β-Ga2O3 in C2/m, Se on O's site, charge +3, spin 1/2, on the O site with 3 Ga at a mean 1.91 Å, about C1 symmetry, nucleus: O with 3 Ga at 1.87 to 2.00 Å, 2.57 Å from the atom with the most spin / DD-PBE0 on HSE06 geometries (remark: this charge is never the stable one) / ¹⁷O A_iso -48.3 MHz / axial component of the ¹⁷O hyperfine tensor, (A∥ − A_iso)/2 -23.9 MHz / ¹⁷O quadrupole coupling constant 3.60 MHz / net spin within the atom's Voronoi cell 0.143 electrons
α-quartz SiO2 in P3221, complex of Hf on the Si site and interstitial Cu (Hf_Si–Cu_i), charge 0, spin 1/2, about C1 symmetry, nucleus: O with 2 Si at 1.63 to 1.64 Å and 1 Cu at 2.14 Å, 2.14 Å from the atom with the most spin / PBEsol on HSE06 geometries (remark: this charge is never the stable one) / ¹⁷O A_iso -36.7 MHz / axial component of the ¹⁷O hyperfine tensor, (A∥ − A_iso)/2 -2.73 MHz / ¹⁷O quadrupole coupling constant -4.83 MHz / net spin within the atom's Voronoi cell 0.025 electrons
monoclinic HfO2 in P21/c, Sn on Hf's site next to W on Hf's site, charge -2, spin 1, about C1 symmetry, nucleus: O with 2 Hf at 2.05 to 2.09 Å and 1 W at 2.08 Å, 2.08 Å from the atom with the most spin / PBEsol on HSE06 geometries / ¹⁷O A_iso 2.92 MHz / axial component of the ¹⁷O hyperfine tensor, (A∥ − A_iso)/2 -2.61 MHz / ¹⁷O quadrupole coupling constant -2.84 MHz / net spin within the atom's Voronoi cell 0.087 electrons
corundum (Al2O3), complex of La on the Al site and La on the Al site (La_Al–La_Al), charge -1, spin 1/2, about C1 symmetry, nucleus: O with 3 Al at 1.79 to 1.98 Å and 1 La at 2.20 Å, 2.2 Å from the atom with the most spin / r2SCAN on HSE06 geometries (remark: in a test radical the isotropic part was over 25% off the all-electron value) / ¹⁷O A_iso -44.2 MHz / axial component of the ¹⁷O hyperfine tensor, (A∥ − A_iso)/2 -5.65 MHz
tetragonal GeO2, complex of Si on the Ge site and the O vacancy (Si_Ge–V_O), charge +1, spin 1/2, about C2v symmetry, nucleus: O with 3 Ge at 1.87 to 1.93 Å, 1.87 Å from the atom with the most spin / DD-PBE0 on HSE06 geometries (remark: this charge is never the stable one) / ¹⁷O A_iso -164 MHz / axial component of the ¹⁷O hyperfine tensor, (A∥ − A_iso)/2 -15.8 MHz / ¹⁷O quadrupole coupling constant 8.98 MHz / net spin within the atom's Voronoi cell 0.107 electrons
HfZrO4 in Pc, complex of Al on the Zr site and Ti on the Hf site (Al_Zr–Ti_Hf), polar orthorhombic phase, Hf and Zr in alternate (001) planes, charge -2, spin 1/2, about C1 symmetry, nucleus: O with 1 Ti at 2.11 Å, 2 Zr at 2.15 to 2.31 Å and 1 Hf at 2.18 Å, 2.11 Å from the atom with the most spin / DD-PBE0 on HSE06 geometries / ¹⁷O A_iso 2.59 MHz / axial component of the ¹⁷O hyperfine tensor, (A∥ − A_iso)/2 -1.91 MHz / ¹⁷O quadrupole coupling constant -1.05 MHz / net spin within the atom's Voronoi cell 0.016 electrons
baddeleyite (ZrO2), complex of Si on the Zr site and interstitial H (Si_Zr–H_i), charge 0, spin 1/2, about C1 symmetry, nucleus: O with 1 Si at 1.63 Å and 2 Zr at 2.13 to 2.24 Å, 1.63 Å from the atom with the most spin / PBEsol on HSE06 geometries (remark: this charge is never the stable one) / ¹⁷O A_iso -42.5 MHz / axial component of the ¹⁷O hyperfine tensor, (A∥ − A_iso)/2 -8.23 MHz / ¹⁷O quadrupole coupling constant -2.90 MHz / net spin within the atom's Voronoi cell 0.050 electrons
C-type Y2O3, Al on the Y site (Al_Y), charge +2, spin 1, on the Y site with 6 O at a mean 2.28 Å, about C2 symmetry, nucleus: O with 1 Al at 1.85 Å and 3 Y at 2.43 to 2.66 Å, 2.81 Å from the atom with the most spin, mean of 2 alike / PBEsol on HSE06 geometries / ¹⁷O A_iso -3.77 MHz / axial component of the ¹⁷O hyperfine tensor, (A∥ − A_iso)/2 -7.87 MHz / ¹⁷O quadrupole coupling constant -1.38 MHz / net spin within the atom's Voronoi cell 0.169 electrons
anatase (TiO2), Co on the Ti site (Co_Ti), charge -1, spin 2, about Cs symmetry, nucleus: O with 2 Ti at 1.92 to 1.93 Å and 1 Co at 1.96 Å, 1.96 Å from the atom with the most spin / DD-PBE0 on HSE06 geometries / ¹⁷O A_iso -14.4 MHz / axial component of the ¹⁷O hyperfine tensor, (A∥ − A_iso)/2 -3.87 MHz / ¹⁷O quadrupole coupling constant 1.23 MHz / net spin within the atom's Voronoi cell 0.180 electrons
InGaZnO4 in P2/m, Hf on In's site next to Zn on Ga's site, Ga and Zn ordered in rows, charge +1, spin 1/2, on the In site with 6 O at a mean 2.19 Å, about Cs symmetry, nucleus: O with 1 Ga at 1.95 Å and 3 In at 2.18 to 2.25 Å, 2.69 Å from the atom with the most spin / PBEsol on HSE06 geometries (remark: not a gapped ground state in this method) / ¹⁷O A_iso 0.87 MHz / axial component of the ¹⁷O hyperfine tensor, (A∥ − A_iso)/2 -3.84 MHz / ¹⁷O quadrupole coupling constant -1.22 MHz / net spin within the atom's Voronoi cell 0.022 electrons
HfSiO4 in I41/amd, Mn on Hf's site, charge +1, spin 2, about Cs symmetry, nucleus: O with 1 Si at 1.64 Å, 1 Mn at 1.89 Å and 1 Hf at 2.19 Å, 1.89 Å from the atom with the most spin, mean of 2 alike / HSE06 (remark: the ground state is unsure) / ¹⁷O A_iso 1.40 MHz / axial component of the ¹⁷O hyperfine tensor, (A∥ − A_iso)/2 4.23 MHz / net spin within the atom's Voronoi cell -0.065 electrons / Ns↑ − Ns↓ in the atom's PAW sphere -0.002 electrons / integrated p spin density inside the atomic PAW sphere -0.067 electrons
MgO in Fm-3m, complex of Ti on the Mg site and the Mg vacancy (Ti_Mg–V_Mg), charge +1, spin 1/2, about Cs symmetry, nucleus: O with 6 Mg at 2.08 to 2.14 Å, 2.93 Å from the atom with the most spin / PBEsol on HSE06 geometries (remark: HSE06, which gave the structure, may spread the hole too far) / ¹⁷O A_iso -1.73 MHz / axial component of the ¹⁷O hyperfine tensor, (A∥ − A_iso)/2 -7.66 MHz / ¹⁷O quadrupole coupling constant -0.88 MHz / net spin within the atom's Voronoi cell 0.048 electrons
tetragonal SrTiO3, Pd on the Ti site (Pd_Ti), charge -1, spin 1/2, about C1 symmetry, nucleus: O with 1 Ti at 1.89 Å, 1 Pd at 2.00 Å and 4 Sr at 2.63 to 2.89 Å, 2.0 Å from the atom with the most spin / PBEsol on HSE06 geometries (remark: some of the distortion may be the host's own) / ¹⁷O A_iso -15.8 MHz / axial component of the ¹⁷O hyperfine tensor, (A∥ − A_iso)/2 -3.27 MHz / ¹⁷O quadrupole coupling constant -5.04 MHz / net spin within the atom's Voronoi cell 0.018 electrons